First-principles data

ZnBeS₂, (010) thin film, thickness ≈ 12 Å, indexed as {10-10} in the underlying hexagonal cell; PBEsol; lattice constant a 3.577 Å; lattice constant b 5.920 Å; mean distance to the nearest neighbour 2.148 Å; height between the outermost atoms 10.53 Å